We ran r2SCAN+rVV10 on the neutral S_Se defect in W₂SSeTe₂ (space group P3m1, #156) (24 atoms per supercell) and found that its calculated largest E_g near the Fermi energy is 0.570 eV and its calculated gap between the highest occupied and lowest unoccupied levels is 0.570 eV. We ran DFT-PBEsol on Al₃InP₃Sb (space group R3m, #160) and found that its polycrystalline transverse sound velocity is 3.190 km s⁻¹ and its Debye temperature (elastic) is 368.6 K. When the (11-20) surface of ScNbN2 (space group P63/mmc) (4.6 Å film) is calculated with r2SCAN+SOC, the calculated VBM–CBM gap is 0.00 eV. We ran PET-OMat-S+D3(BJ) (machine-learned potential) on TiHf₂S₃Se₃ (space group R3, #146) and found that its shear modulus (VRH average) is 28.13 GPa, its Young's modulus E in the Hill approximation is 68.75 GPa, its elastic constant C11 is 123.2 GPa, its elastic constant C12 is 27.97 GPa, its elastic constant C13 is 13.35 GPa and its elastic constant C33 is 51.87 GPa. When the neutral Pt_Se defect (site 3 of 5) in Pt₄SSe₅Te₂ (space group P1, #1) (24 atoms per supercell) is calculated with DFT-HSE06, the density of states within about 0.4 eV of the Fermi energy is 0.146 states/eV per atom. We ran DFT-r2SCAN on a (110) film of LaO (approximately 10 Å thick, with Lu on the outermost La sites) and found that its density of states within about 0.2 eV of the Fermi energy is 0.595 states/eV per atom. We ran DFT-HSE06 on the P_Ga defect in chalcopyrite GaAgTe₂ (1-in-8 replacement) (remark: doubtful: it includes the strain energy of another functional's geometry) and found that its energy of substitution is 2.78 eV. When the C_N defect (site 3 of 6) in Nb₃TiZr₂N₆ (space group P3m1, #156) (1-in-24 replacement) is calculated with PET-MAD-S 1.6 (machine-learned potential), the energy of substitution is 1.71 eV.